Calculated properties

titanium molybdenum sulfide (TiMoS4) (Cm), isolated sheet, 2-layer slab; rev-vdW-DF2 (remark: doubtful: the gap is so narrow that the bands may be crossed or inverted); computed E_gap 0.11 eV
Mo4Cr3 intermetallic (I4/mmm), (100) face, thickness t = 7.5 Å; PBEsol; computed E_gap 0.00 eV
YGeS (I4/mmm), (100) face, thickness t = 5.6 Å; PBEsol; surface energy per unit area 1.23 J/m^2
Zn2Al7 (P-31m), (10-10) surface, 8.5 Å film; r2SCAN; surface energy per unit area 0.94 J/m^2
Cu3Ag3Al2 intermetallic (Pmm2); HSEsol; computed E_gap 0.00 eV
Rb2K2LiAgAs2 (P-1); HSE06; electron effective mass m* 0.25 m0
lanthanum yttrium oxide (LaYO3) (P-6m2), neutral Y vacancy (V_Y), supercell size: 30 atoms; PBEsol; total magnetic moment per cell 2.997 μ_B; maximum site-projected spin moment 0.222 μ_B
LaYCu2O2Te2 (P4mm), I atom occupying a Te lattice site (I_Te) (site 1 of 2), substitution level 1/8; HSE06 (remark: doubtful: it includes the strain energy of another functional's geometry); substitution energy 1.27 eV
HfAsO4F (C2/m), neutral F vacancy (V_F), 28-atom supercell, elemental reference states; r2SCAN; formation enthalpy 5.22 eV
Pb6S5 (C2/m); HSE06; near-Fermi-level density of states (DOS, window half-width ≈ 0.4 eV) 0.130 states/eV per atom
cesium gallium chloride (CsGaCl3) (P-1), (010) face, thickness t = 6.6 Å; r2SCAN; IP 6.09 eV
Pd2GeO6, isolated sheet; r2SCAN; IP 8.30 eV
barium lanthanum copper sulfide (Ba2LaCu5S6) (C2/m), neutral Cu vacancy (V_Cu) (next to 1 Cu and 4 S), supercell size: 42 atoms; PBEsol (remark: doubtful: a label or description may not fit the structure that was computed); mean outward relaxation of the nearest neighbours around the defect -0.505 Å; largest displacement magnitude among host-lattice atoms 2.448 Å
TiMo3S6Te2 (P1), neutral Te self-interstitial (Te_i), supercell size: 24 atoms; rVV10 (remark: doubtful: the cells may differ in a second way, such as a distortion that only some of them made, so their differences needn't come from the stated change); near-Fermi-level density of states (DOS, window half-width ≈ 0.4 eV) 0.395 states/eV per atom
magnesium gallium oxide (Mg3Ga2O6) (R3m), neutral Ga vacancy (V_Ga) (5-fold site), 33-atom supercell, elemental reference states; SevenNet-0 (machine-learned potential); formation enthalpy 8.29 eV
Pt7Ag2 intermetallic (P-31m), Co atom occupying a Pt lattice site (Co_Pt) (next to 6 Ag and 6 Pt), substitution level 1/21; PBEsol; near-Fermi-level density of states (DOS, window half-width ≈ 0.4 eV) 1.135 states/eV per atom; spin polarisation near the Fermi level -12.23 %; maximum site-projected spin moment 2.080 μ_B